Calculated properties

[HSE06] CdISbSe2 (C2/m), neutral antisite cadmium on the antimony sublattice (CdSb), 30-atom cell: calculated max. energy gap near EF = 1.903 eV, calculated HOMO-LUMO gap = 0.000 eV
[PBEsol] HfZrBi (I4mm), (100) surface, 11.2 Å film: density of states within about 0.2 eV of the Fermi energy = 0.999 states/eV per atom
[MS-B86bl] BeZnS2 (I-42d), B atom occupying a Zn lattice site, 1 in 8: calculated max. energy gap near EF = 3.062 eV, calculated HOMO-LUMO gap = 0.000 eV
[r2SCAN] AgAlGa2La (I-4m2): density of states within about 0.4 eV of the Fermi energy = 0.260 states/eV per atom
[HSE06+D3(BJ)] Bi3Se4 (R-3m), sulfur-on-selenium substitution (SSe) (6-fold site), 1 in 16: density of states within about 0.4 eV of the Fermi energy = 0.303 states/eV per atom
[r2SCAN] Ca2In3Rh(10-10) (P63/mmc), 15.3 Å film: WF = 3.21 eV
[LDA] AuSb2Sn(100) (Cmmm), 11.8 Å film: WF = 4.24 eV
[r2SCAN0] O6Se2Ti (R3): calculated max. energy gap near EF = 4.801 eV, calculated HOMO-LUMO gap = 4.801 eV
[HSE06] Mg2STe (Cmmm): Voigt–Reuss–Hill shear modulus = 12.69 GPa, modulus of elasticity (Hill average) = 34.61 GPa, ν (Hill average) = 0.363, longitudinal sound speed in the polycrystalline material = 4.446 km/s
[HSE06] MgHg6Te7 (Cm), Se substituting for Te (site 7 of 7), 1 in 21: substitution energy = 0.01 eV
[r2SCAN] La6PSb5(010) (C2/m), 20.3 Å film: density of states within about 0.2 eV of the Fermi energy = 0.206 states/eV per atom
[PBEsol] Fe4Hf3Ta(110) (P4/mmm), 10.9 Å film: WF = 4.42 eV
[PBEsol] Ba4O9Ta2 (P63/m), sodium-on-barium substitution (NaBa) (site 2 of 3), 1 in 8: substitution energy = 3.87 eV
[PBEsol] HfMoN8Nb6 (Pmm2): density of states within about 0.4 eV of the Fermi energy = 0.277 states/eV per atom
[mBEEF] La2Pd4As3Te (P-4m2) (remark: doubtful: it includes the strain energy of another functional's geometry): formation enthalpy = -1.02 eV/atom
[HSE06] YNiAl2 (Cmmm), (100) surface, 6.2 Å film: calculated bandgap = 0.00 eV
[PBEsol] GdRhSi(110) (Pnma), 7.3 Å film: WF = 3.59 eV
[LDA] Ti6C2N (P42/mnm), (100) surface, 7.4 Å film: density of states within about 0.2 eV of the Fermi energy = 0.874 states/eV per atom
[LDA] SrMg2AuGa (I4mm), (100) surface, 4.4 Å film: density of states within about 0.2 eV of the Fermi energy = 0.649 states/eV per atom
[PBEsol] NiPd2Si4 (C2/m): cell volume per atom = 14.6 Å^3/atom
[vdW-DF3-opt1] PdAu6Cu (P4/mmm), neutral O interstitial, 32-atom cell: density of states within about 0.4 eV of the Fermi energy = 0.327 states/eV per atom
[HISS] β-Cl3CrRb(100) (C2/m), 6.0 Å film (remark: not the ground state): CBM depth below vacuum = 1.48 eV
[r2SCAN] Ir5Co7 (Pmm2): unit cell dimension a = 2.666 Å, b-axis lattice constant = 4.186 Å, unit-cell parameter c = 13.41 Å
[HSE06] Al6CuNi4Rh (Amm2), neutral antisite nickel on the aluminum sublattice (NiAl) (next to 6 Al, 6 Ni and 2 Rh), 24-atom cell, from the pure elements (remark: doubtful: it includes the strain energy of another functional's geometry): energy of formation = 1.59 eV
[r2SCAN] AuBiCa2(110) (Fm-3m), 5.3 Å film: surface energy per unit area = 0.56 J/m²
[PBEsol] alpha-PbO2-type O2Sn(110), 11.0 Å film: surface energy per unit area = 1.32 J/m²
[HSE06+D3(BJ)] Mo2S8TiV (P3m1), scandium-on-molybdenum substitution (Sc_Mo) (site 1 of 2), 1 in 6: density of states within about 0.4 eV of the Fermi energy = 0.133 states/eV per atom, spin polarisation of the electronic states near the Fermi level = 15.69 %, total spin moment ms of the cell = 2.725 Bohr magnetons, largest single-site spin moment (m_max) = 1.127 Bohr magnetons
[HSE06] BaCaAg2Zn2 (P-3m1), (11-20) surface, 4.7 Å film (remark: doubtful: it includes the strain energy of another functional's geometry): surface energy per unit area = 0.69 J/m²
[LDA] Mn2S6Ti, sheet (remark: doubtful: the moment doesn't fit the electron count, so bands are partly filled on this k-mesh): calculated HOMO-LUMO gap = 0.000 eV
[PET-OMat-S (machine-learned potential)] Al3Cu2Sr4 (C2/m): cell volume per atom = 28.3 Å^3/atom
[optB88-vdW] Ti3Pt (Pm-3n): density of states within about 0.4 eV of the Fermi energy = 1.251 states/eV per atom
[r2SCAN+rVV10] CrCo3Te4Br4 (P1) (remark: doubtful: the gap is so narrow that the bands may be inverted): hole effective mass (harmonic mean over directions) = 1.525 m0